Relaxed structures from a DFT study of interstitial H near the interface of amorphous La2O3 on amorphous SiO2

They can include metastable forms and reference structures, such as a clean host or a free molecule. Learned potentials proposed many of the starting structures, and made any amorphous part.

A periodic cell (HLa36O124Si35, net moment 1 μB), relaxed in HSE06:
196
Lattice="11 0 0 0 11 0 0 0 26.0342" pbc="T T T"
Si 1.385 3.838 0.026
O 4.507 5.79 0.002
O 5.537 8.18 0.122
La 4.796 10.443 0.062
O 0.802 8.095 0.333
La 1.284 0.829 0.465
O 7.329 10.88 0.585
O 9.9 0.424 0.842
La 8.638 2.917 0.823
O 2.709 3.274 0.833
O 0.061 3.361 0.821
La 10.353 6.116 0.864
O 2.907 10.366 1.113
La 2.798 7.044 1.359
O 6.134 3.309 1.537
H 10.319 8.772 1.575
O 8.887 4.83 2.259
O 9.799 8.603 2.377
La 7.167 9.01 2.445
O 5.302 10.534 2.467
O 0.978 6.057 2.574
La 6.517 5.407 2.774
O 1.278 0.957 2.885
O 8.533 2.006 2.923
O 4.122 5.752 2.902
La 10.061 0.102 3.338
La 2.728 3.891 3.323
La 6.255 1.539 3.372
O 2.686 8.244 3.394
La 3.012 10.554 3.489
O 4.079 2.287 4.113
O 6.346 7.562 4.059
La 0.348 7.556 4.208
La 9.542 3.896 4.323
O 8.045 10.09 4.397
O 7.07 4.303 4.674
O 0.515 9.84 4.787
O 1.028 3.687 4.89
La 4.045 7.126 4.953
O 10.164 1.65 5.1
O 6.45 1.525 5.641
O 3.599 4.943 5.614
O 10.071 5.842 5.642
La 1.308 1.579 5.769
O 3.043 10.746 5.998
O 1.816 7.351 6.066
La 7.356 8.52 6.092
La 5.399 3.529 6.155
La 8.484 0.961 6.499
La 1.444 5.135 6.779
O 5.19 8.169 6.889
La 1.346 9.465 7.021
O 8.728 3.075 7.573
O 7.311 10.302 7.629
O 1.454 2.765 7.747
La 8.792 5.582 7.747
La 4.83 10.528 7.737
O 10.536 10.917 7.668
O 8.698 7.848 7.876
O 6.272 4.936 8.085
O 5.01 2.032 8.251
O 10.909 5.247 8.61
O 2.77 9.939 8.691
O 2.908 5.403 8.847
La 4.84 6.779 9.042
La 7.006 2.938 9.246
La 10.538 2.882 9.236
La 9.265 9.716 9.169
La 3.159 2.944 9.367
O 5.149 9.138 9.824
O 8.888 1.351 10.021
O 8.586 4.484 10.129
La 1.17 6.099 10.447
O 0.039 8.475 10.515
O 1.157 3.688 10.736
O 2.65 1.228 10.908
La 2.885 9.825 10.899
O 6.13 6.566 11.107
O 3.189 7.267 11.135
O 8.468 9.809 11.427
O 4.162 3.794 11.515
O 6.512 2.386 11.553
La 6.364 8.834 11.692
La 8.024 5.33 12.105
La 8.527 1.135 12.199
Si 5.379 3.159 12.398
O 4.848 10.525 12.44
La 2.001 2.59 12.564
O 10.671 6.238 12.645
La 10.264 8.725 12.648
La 4.248 6.08 12.771
O 0.021 1.471 13.004
O 1.543 9.684 13.061
O 8.83 3.359 13.229
O 6.001 4.43 13.167
O 1.954 5.042 13.22
O 4.606 2.075 13.384
O 8.178 7.564 13.357
Si 4.732 0.471 13.715
Si 0.572 5.606 13.836
O 5.676 7.677 13.874
O 9.51 10.69 13.979
Si 10.597 0.783 14.42
O 3.323 0.19 14.471
Si 2.037 10.185 14.498
O 6.082 0.326 14.634
Si 7.122 7.718 14.586
Si 9.445 3.479 14.705
O 10.746 4.473 14.67
O 0.939 6.813 14.919
O 0.864 0.091 15.198
O 9.93 2.029 15.279
O 3.515 6.345 15.425
O 2.488 8.883 15.37
O 7.341 9.127 15.374
O 8.274 4.088 15.67
O 7.406 6.571 15.701
Si 2.214 7.347 15.75
Si 6.685 10.491 15.896
O 5.637 4.747 16.185
Si 7.237 5.119 16.36
Si 4.222 5.396 16.597
O 7.783 0.359 16.709
O 3.101 4.278 16.95
O 5.432 10.19 16.875
O 2.07 7.302 17.365
O 0.96 2.842 17.735
O 4.46 6.378 17.859
Si 8.262 1.124 18.043
O 7.608 5.141 17.951
O 9.871 1.293 18.136
O 7.564 2.577 18.166
Si 2.358 3.518 18.171
Si 3.316 7.394 18.414
Si 5.156 9.851 18.42
O 3.889 8.877 18.523
O 3.388 2.373 18.642
Si 10.743 2.51 18.758
O 9.764 3.798 18.899
Si 8.145 3.92 18.869
O 6.494 9.148 19.042
O 4.797 0.21 19.221
O 7.809 0.348 19.375
O 1.926 4.535 19.364
Si 3.738 1.279 19.773
O 2.865 6.905 19.858
Si 7.538 9.913 20.022
O 2.402 0.502 20.247
O 0.353 2.135 20.222
O 8.978 9.213 20.271
O 7.635 4.039 20.394
Si 2.463 5.503 20.54
O 4.384 2.116 21.003
Si 1.084 0.964 21.081
O 3.758 4.749 21.122
O 0.24 8.174 21.202
O 0.018 10.769 21.192
Si 10.195 9.394 21.346
O 6.719 10.109 21.392
O 1.437 5.924 21.728
Si 4.379 3.477 21.869
Si 7.44 3.811 21.972
Si 1.26 7.47 22.245
O 2.755 8.139 22.235
O 5.86 3.863 22.32
O 1.644 1.483 22.511
O 7.973 2.358 22.487
O 8.134 5.003 22.79
O 9.499 9.384 22.792
Si 6.238 10.049 22.9
O 4.682 9.676 23.146
O 3.545 3.223 23.236
Si 3.76 8.366 23.461
O 6.367 0.504 23.585
O 0.736 7.725 23.749
O 7.109 8.956 23.703
Si 2.466 2.095 23.773
O 4.754 7.146 23.774
Si 7.509 1.642 23.878
Si 8.687 8.676 23.971
O 8.95 7.104 24.081
Si 8.221 5.659 24.268
O 8.764 0.886 24.591
O 1.369 2.904 24.669
O 3.323 1.204 24.804
O 2.918 8.641 24.833
O 0.837 10.279 24.806
O 6.906 2.683 24.916
O 6.74 5.944 24.877
Si 1.218 8.762 24.964
Si 5.436 6.846 25.247
O 9.058 4.818 25.315
O 9.071 9.332 25.392
La 4.868 3.54 25.741
O 1.436 5.41 25.859
Si 8.763 10.857 25.89

A periodic cell (HLa36O124Si35, net moment 1 μB), relaxed in HSE06:
196
Lattice="11 0 0 0 11 0 0 0 26.0342" pbc="T T T"
Si 1.392 3.944 0.047
O 4.523 5.803 0.145
La 4.883 10.567 0.122
O 0.862 8.267 0.267
O 5.705 8.117 0.368
La 1.393 0.899 0.481
O 7.474 10.819 0.657
O 10.029 0.429 0.833
La 8.781 3.006 0.799
O 2.743 3.403 0.825
O 0.163 3.301 0.885
La 10.341 6.462 0.882
O 2.966 10.317 1.141
La 2.745 7.375 1.341
O 6.34 3.556 1.551
H 4.379 5.54 1.795
O 8.991 4.91 2.319
O 9.354 8.057 2.503
La 7.2 9.058 2.529
O 5.4 10.609 2.53
O 0.991 6.353 2.573
La 6.789 5.479 2.826
O 4.185 5.637 2.752
O 8.604 2.018 2.887
O 1.338 1.031 2.966
La 6.272 1.708 3.204
La 10.102 0.069 3.292
La 2.612 3.765 3.29
O 3.038 8.361 3.374
La 3.18 10.668 3.503
O 4.038 2.274 4.109
O 6.358 7.528 4.1
La 10.982 7.493 4.23
La 9.547 3.793 4.36
O 8.076 10.113 4.485
O 7.008 4.228 4.589
O 0.4 9.746 4.753
O 0.941 3.654 4.882
La 4.027 7.128 4.971
O 10.144 1.561 5.069
O 6.435 1.56 5.534
O 3.541 4.906 5.47
O 9.95 5.786 5.668
La 1.254 1.502 5.803
O 1.763 7.301 5.999
O 2.986 10.731 6.02
La 5.316 3.465 6.095
La 7.35 8.503 6.13
La 8.402 0.911 6.411
La 1.426 5.119 6.74
O 5.159 8.145 6.895
La 1.304 9.379 6.963
O 8.732 3.062 7.52
O 7.274 10.293 7.636
O 1.469 2.764 7.723
O 10.579 10.967 7.651
La 8.769 5.58 7.784
La 4.777 10.473 7.765
O 8.766 7.876 7.858
O 6.247 4.911 8.065
O 4.992 1.999 8.201
O 10.902 5.234 8.59
O 2.735 9.761 8.665
O 2.897 5.39 8.799
La 4.81 6.766 9.054
La 10.537 2.842 9.175
La 6.999 2.914 9.187
La 9.299 9.768 9.161
La 3.162 2.939 9.337
O 5.128 9.131 9.827
O 8.901 1.331 9.999
O 8.563 4.466 10.106
La 1.161 6.07 10.426
O 0.059 8.514 10.519
O 1.15 3.668 10.699
O 2.636 1.196 10.846
La 2.829 9.781 10.88
O 6.127 6.566 11.102
O 3.181 7.224 11.119
O 8.462 9.814 11.409
O 6.503 2.375 11.506
O 4.153 3.785 11.481
La 6.358 8.838 11.69
La 8.012 5.324 12.086
La 8.527 1.145 12.18
Si 5.372 3.144 12.358
O 4.817 10.495 12.447
La 1.999 2.567 12.52
O 10.68 6.238 12.621
La 10.255 8.729 12.64
La 4.248 6.066 12.774
O 0.019 1.474 12.995
O 5.994 4.411 13.134
O 1.528 9.689 13.052
O 8.816 3.364 13.227
O 1.95 5.02 13.201
O 4.598 2.06 13.341
O 8.179 7.566 13.353
Si 4.713 0.462 13.706
Si 0.576 5.603 13.816
O 5.681 7.666 13.873
O 9.493 10.705 13.961
Si 10.586 0.79 14.411
O 3.296 0.213 14.461
Si 2.023 10.191 14.489
O 6.054 0.331 14.637
Si 7.126 7.727 14.585
Si 9.44 3.49 14.699
O 10.737 4.486 14.656
O 0.953 6.813 14.895
O 0.842 0.081 15.193
O 9.929 2.04 15.268
O 2.495 8.888 15.347
O 3.522 6.348 15.409
O 7.335 9.146 15.362
O 8.279 4.103 15.675
O 7.422 6.591 15.711
Si 2.223 7.353 15.732
Si 6.688 10.512 15.897
O 5.652 4.767 16.175
Si 7.25 5.138 16.369
Si 4.239 5.416 16.591
O 7.79 0.403 16.683
O 5.465 10.211 16.911
O 3.127 4.298 16.959
O 2.086 7.323 17.347
O 0.982 2.878 17.718
O 4.481 6.414 17.839
Si 8.277 1.153 18.026
O 7.608 5.159 17.962
O 9.886 1.332 18.105
O 7.572 2.6 18.195
Si 2.386 3.527 18.174
Si 3.33 7.421 18.399
O 3.906 8.901 18.526
Si 5.182 9.868 18.455
O 3.405 2.365 18.623
Si 10.758 2.546 18.733
O 9.783 3.836 18.869
Si 8.164 3.948 18.885
O 6.511 9.157 19.091
O 4.816 0.22 19.263
O 7.842 0.349 19.346
O 1.971 4.529 19.386
Si 3.754 1.303 19.787
O 2.87 6.923 19.836
Si 7.597 9.926 20.025
O 0.36 2.176 20.196
O 9.049 9.231 20.235
O 2.414 0.542 20.275
O 7.703 4.08 20.426
Si 2.501 5.526 20.542
O 4.394 2.166 20.997
Si 1.092 1.031 21.088
O 3.819 4.81 21.123
O 0.362 8.253 21.165
O 0.028 10.834 21.204
Si 10.26 9.425 21.319
O 6.839 10.151 21.425
O 1.469 5.958 21.724
Si 4.41 3.521 21.874
Si 7.485 3.825 22.002
Si 1.349 7.517 22.226
O 5.902 3.857 22.323
O 2.889 8.079 22.257
O 1.63 1.603 22.502
O 8.045 2.376 22.501
O 9.54 9.372 22.75
O 8.134 5.013 22.865
Si 6.311 10.102 22.918
O 4.762 9.69 23.111
O 3.567 3.293 23.234
Si 3.86 8.389 23.496
O 6.407 0.563 23.606
O 0.795 7.843 23.705
Si 2.458 2.196 23.772
O 7.172 9.036 23.765
Si 7.59 1.663 23.901
O 4.852 7.209 23.945
Si 8.749 8.707 23.964
O 8.969 7.131 24.078
Si 8.262 5.687 24.329
O 8.821 0.866 24.606
O 1.386 3.035 24.668
O 0.925 10.429 24.725
O 3.305 1.28 24.789
O 2.976 8.735 24.817
O 7.041 2.732 24.938
Si 1.279 8.911 24.89
O 6.824 5.974 25.047
O 9.161 4.918 25.379
Si 5.496 6.847 25.42
O 9.207 9.334 25.374
La 4.933 3.423 25.789
O 1.364 5.52 25.933
Si 8.879 10.843 25.912

A periodic cell (HLa36O124Si35, charge -1), relaxed in HSE06:
196
Lattice="11 0 0 0 11 0 0 0 26.0342" pbc="T T T"
Si 1.297 3.877 0.056
O 5.474 8.139 0.084
La 4.859 10.418 0.099
O 0.881 8.167 0.282
La 1.288 0.844 0.462
O 7.362 10.794 0.586
O 9.921 0.388 0.843
La 8.707 2.959 0.841
O 0.079 3.131 0.812
O 2.68 3.389 0.834
La 10.151 6.516 0.998
O 2.958 10.411 1.102
La 2.714 7.007 1.345
H 7.718 6.989 1.396
O 6.079 3.319 1.575
O 8.917 4.819 2.303
La 7.298 8.995 2.506
O 5.345 10.575 2.474
O 0.875 6.165 2.596
O 9.643 8.483 2.714
La 6.546 5.399 2.77
O 1.29 0.918 2.9
O 8.54 1.976 2.916
O 4.138 5.757 2.885
La 10.083 0.006 3.313
La 2.77 3.886 3.312
La 6.286 1.553 3.416
O 2.699 8.26 3.385
La 3.075 10.551 3.46
O 4.038 2.255 4.137
O 6.385 7.535 4.071
La 0.263 7.599 4.238
La 9.59 3.872 4.31
O 7.98 10.216 4.511
O 7.027 4.205 4.636
O 1.042 3.687 4.845
La 4.037 7.146 4.929
O 0.519 9.906 4.872
O 10.189 1.628 5.074
O 3.606 4.956 5.594
La 1.342 1.547 5.676
O 6.386 1.508 5.724
O 10.074 5.781 5.695
O 3.105 10.704 5.991
O 1.841 7.365 6.13
La 7.374 8.507 6.107
La 5.39 3.539 6.173
La 8.479 0.929 6.429
La 1.453 5.128 6.746
O 5.222 8.15 6.899
La 1.377 9.482 7.037
O 8.756 3.054 7.577
O 10.561 0.006 7.742
O 1.518 2.738 7.689
O 7.353 10.299 7.661
La 4.86 10.561 7.696
La 8.828 5.571 7.769
O 8.765 7.856 7.858
O 6.286 4.933 8.077
O 5.033 2.022 8.292
O 10.937 5.189 8.604
O 2.808 10.017 8.691
O 2.93 5.373 8.85
La 4.853 6.769 9.019
La 10.591 2.771 9.134
La 7.044 2.922 9.239
La 9.282 9.743 9.159
La 3.175 2.921 9.351
O 5.16 9.118 9.829
O 8.915 1.353 10.048
O 8.57 4.506 10.133
La 1.181 6.045 10.424
O 0.069 8.471 10.515
O 1.157 3.642 10.71
O 2.67 1.211 10.922
La 2.911 9.812 10.882
O 6.138 6.562 11.112
O 3.193 7.25 11.119
O 8.491 9.81 11.431
O 4.176 3.789 11.51
O 6.532 2.383 11.557
La 6.385 8.832 11.677
La 8.039 5.324 12.101
La 8.55 1.138 12.209
Si 5.393 3.155 12.393
O 4.865 10.516 12.44
La 2.007 2.579 12.543
O 10.673 6.225 12.641
La 10.29 8.72 12.628
La 4.268 6.078 12.742
O 0.031 1.463 13.018
O 1.56 9.69 13.058
O 6.01 4.423 13.171
O 1.963 5.037 13.196
O 8.843 3.358 13.251
O 4.618 2.07 13.379
O 8.2 7.571 13.363
Si 4.748 0.468 13.707
Si 0.587 5.599 13.821
O 5.695 7.677 13.876
O 9.527 10.682 13.999
Si 10.614 0.776 14.433
O 3.345 0.187 14.476
Si 2.057 10.185 14.493
O 6.099 0.329 14.627
Si 7.14 7.724 14.585
Si 9.472 3.48 14.717
O 10.774 4.47 14.676
O 0.964 6.81 14.901
O 0.886 0.084 15.207
O 9.957 2.03 15.293
O 3.538 6.335 15.408
O 2.516 8.877 15.355
O 7.353 9.131 15.385
O 8.313 4.099 15.696
O 7.429 6.58 15.708
Si 2.239 7.342 15.729
Si 6.712 10.508 15.89
O 5.671 4.747 16.193
Si 7.269 5.13 16.372
Si 4.254 5.401 16.586
O 7.817 0.396 16.675
O 5.475 10.227 16.895
O 3.135 4.287 16.954
O 2.094 7.302 17.344
O 0.989 2.853 17.732
O 4.494 6.401 17.835
Si 8.286 1.153 18.016
O 7.63 5.163 17.968
O 9.895 1.314 18.128
O 7.592 2.606 18.162
Si 2.387 3.527 18.172
Si 3.341 7.409 18.388
Si 5.176 9.87 18.431
O 3.906 8.896 18.494
O 3.41 2.377 18.641
Si 10.769 2.527 18.754
O 9.797 3.821 18.885
Si 8.177 3.941 18.882
O 6.499 9.159 19.075
O 4.806 0.217 19.242
O 7.812 0.368 19.33
O 1.951 4.545 19.363
Si 3.755 1.297 19.788
O 2.892 6.918 19.829
Si 7.567 9.948 20.014
O 0.365 2.153 20.22
O 9.013 9.253 20.227
O 2.416 0.529 20.267
O 7.697 4.045 20.416
Si 2.496 5.525 20.527
O 4.409 2.144 21.002
Si 1.099 0.996 21.102
O 3.805 4.781 21.091
O 0.247 8.19 21.158
O 0.039 10.793 21.207
Si 10.212 9.416 21.327
O 6.802 10.192 21.401
O 1.467 5.952 21.706
Si 4.409 3.512 21.863
Si 7.479 3.801 21.997
Si 1.277 7.506 22.209
O 2.761 8.19 22.161
O 5.894 3.881 22.307
O 1.652 1.544 22.518
O 7.986 2.336 22.498
O 9.488 9.383 22.754
O 8.187 4.952 22.852
Si 6.254 10.108 22.886
O 4.697 9.719 23.025
O 3.554 3.285 23.213
Si 3.776 8.425 23.381
O 6.342 0.549 23.606
O 4.754 7.19 23.686
O 0.758 7.778 23.705
O 7.107 9.022 23.714
Si 2.464 2.182 23.782
Si 7.522 1.647 23.908
Si 8.681 8.69 23.948
O 8.897 7.116 24.031
Si 8.2 5.671 24.311
O 8.762 0.849 24.593
O 1.373 3.019 24.642
O 2.949 8.728 24.746
O 0.857 10.342 24.739
O 3.33 1.306 24.819
O 6.679 5.929 24.833
O 6.95 2.706 24.943
Si 1.256 8.83 24.912
Si 5.365 6.832 25.179
O 9.034 4.941 25.436
O 9.123 9.302 25.368
La 4.846 3.526 25.758
O 4.387 5.776 25.904
Si 8.795 10.818 25.894
O 1.203 5.448 25.973

A periodic cell (HLa36O124Si35, charge -1), relaxed in HSE06:
196
Lattice="11 0 0 0 11 0 0 0 26.0342" pbc="T T T"
La 4.805 10.448 0.023
O 5.696 8.13 0.128
Si 1.263 3.917 0.178
O 0.984 8.159 0.312
La 1.218 0.837 0.422
O 7.29 10.957 0.548
O 9.857 0.454 0.814
La 8.533 3.058 0.807
O 2.692 3.563 0.927
La 10.185 6.548 0.858
O 0.046 3.261 1.027
O 2.923 10.459 1.004
La 2.695 6.786 1.396
O 6.071 3.318 1.544
O 8.754 5.045 2.145
La 7.191 9.018 2.343
O 5.287 10.463 2.346
O 9.463 8.272 2.536
O 0.69 5.956 2.568
O 1.167 0.781 2.756
O 8.581 2.18 2.893
O 4.28 5.805 2.894
La 6.683 5.39 3.221
La 10.022 0.064 3.284
O 2.551 8.121 3.331
La 6.292 1.445 3.391
La 3.287 3.716 3.387
La 3.021 10.493 3.351
La 10.337 3.896 3.717
O 6.311 7.679 3.928
O 3.885 1.645 3.977
H 5.546 3.645 4.049
La 0.246 7.569 4.168
O 7.816 10.377 4.219
O 1.439 3.548 4.724
O 0.365 9.848 4.837
La 4.012 7.181 4.929
O 10.32 1.742 4.981
O 7.225 5.232 5.434
O 10.388 5.547 5.409
O 6.6 1.848 5.587
O 3.76 4.97 5.623
La 1.458 1.45 5.68
La 7.334 8.583 5.962
O 3.041 10.538 6.004
O 1.823 7.31 6.054
La 8.576 1.091 6.372
La 5.617 3.757 6.362
La 1.539 5.051 6.681
O 5.238 8.166 6.87
La 1.298 9.378 7.033
La 8.831 5.516 7.257
O 8.874 7.859 7.498
O 7.36 10.358 7.498
O 8.672 3.082 7.619
O 1.531 2.702 7.658
La 4.815 10.473 7.741
O 10.535 10.963 7.66
O 5.049 1.981 8.279
O 6.27 4.951 8.346
O 10.908 5.185 8.453
O 2.772 9.828 8.689
O 2.925 5.376 8.804
La 9.213 9.738 9.03
La 4.857 6.771 9.063
La 10.558 2.875 9.151
La 3.193 2.912 9.316
La 7.05 2.915 9.33
O 5.204 9.147 9.815
O 8.935 1.28 9.967
O 8.694 4.279 10.329
La 1.147 6.071 10.313
O 0.053 8.433 10.437
O 1.176 3.684 10.675
O 2.65 1.193 10.862
La 2.88 9.79 10.885
O 3.198 7.228 11.099
O 6.144 6.586 11.158
O 8.486 9.78 11.354
O 4.203 3.749 11.489
O 6.513 2.268 11.61
La 6.387 8.848 11.713
La 8.607 1.141 12.141
La 8.071 5.307 12.128
Si 5.393 3.107 12.406
La 2.014 2.583 12.502
O 4.802 10.488 12.456
O 10.684 6.217 12.615
La 10.27 8.71 12.554
La 4.277 6.054 12.732
O 0.063 1.458 13.028
O 1.528 9.669 13.035
O 6.018 4.385 13.161
O 1.97 5.004 13.214
O 8.82 3.316 13.275
O 4.573 2.055 13.394
O 8.201 7.616 13.375
Si 4.696 0.45 13.717
Si 0.586 5.581 13.802
O 5.691 7.661 13.898
O 9.503 10.688 13.941
Si 10.601 0.755 14.422
O 3.283 0.188 14.475
Si 2.021 10.155 14.477
O 6.036 0.295 14.643
Si 7.138 7.728 14.597
Si 9.468 3.453 14.726
O 10.753 4.464 14.657
O 0.953 6.789 14.89
O 0.834 0.011 15.211
O 9.972 2.01 15.302
O 2.523 8.847 15.314
O 3.527 6.307 15.407
O 7.319 9.122 15.432
O 8.314 4.074 15.715
O 7.452 6.563 15.691
Si 2.231 7.32 15.707
Si 6.694 10.517 15.905
O 5.669 4.749 16.189
Si 7.27 5.122 16.363
O 7.829 0.436 16.612
Si 4.25 5.392 16.59
O 3.15 4.265 16.981
O 5.503 10.285 16.976
O 2.083 7.307 17.324
O 0.966 2.877 17.748
O 4.48 6.405 17.833
Si 8.286 1.165 17.971
O 7.617 5.171 17.96
O 9.889 1.337 18.123
O 7.574 2.605 18.16
Si 2.379 3.517 18.189
Si 3.325 7.419 18.37
O 3.894 8.904 18.485
Si 5.165 9.88 18.489
O 3.371 2.344 18.673
Si 10.748 2.548 18.77
O 9.76 3.828 18.926
Si 8.141 3.947 18.878
O 7.812 0.326 19.247
O 6.464 9.136 19.155
O 4.773 0.202 19.335
O 1.948 4.537 19.379
O 2.85 6.937 19.807
Si 3.721 1.299 19.85
Si 7.58 9.952 20.011
O 0.342 2.173 20.238
O 9.02 9.255 20.261
O 2.388 0.544 20.362
O 7.598 4.074 20.391
Si 2.482 5.545 20.519
O 4.354 2.182 21.052
O 3.807 4.836 21.09
Si 1.059 1.038 21.158
O 0.269 8.226 21.206
O 0.003 10.832 21.259
Si 10.213 9.434 21.365
O 6.864 10.309 21.4
O 1.448 5.955 21.701
Si 4.349 3.56 21.895
Si 7.413 3.854 21.973
Si 1.297 7.501 22.229
O 2.798 8.146 22.16
O 5.839 3.901 22.355
O 7.963 2.403 22.467
O 1.57 1.619 22.581
O 8.119 5.045 22.785
O 9.5 9.387 22.797
Si 6.242 10.189 22.848
O 4.69 9.768 22.928
O 3.443 3.39 23.226
Si 3.832 8.448 23.343
O 6.288 0.626 23.578
O 4.885 7.284 23.681
O 0.82 7.744 23.744
O 7.081 9.109 23.697
Si 2.412 2.252 23.832
Si 7.486 1.708 23.866
Si 8.636 8.744 23.969
O 8.836 7.168 24.091
Si 8.192 5.68 24.274
O 8.724 0.889 24.532
O 3.028 8.759 24.722
O 0.862 10.299 24.728
O 3.333 1.38 24.821
O 1.316 2.989 24.795
O 6.925 2.777 24.895
O 6.7 5.888 24.911
Si 1.333 8.812 24.932
Si 5.419 6.875 25.19
O 9.093 4.921 25.32
O 9.03 9.358 25.407
La 4.854 3.612 25.776
O 4.341 5.872 25.827
O 1.157 5.468 25.921
Si 8.726 10.908 25.868
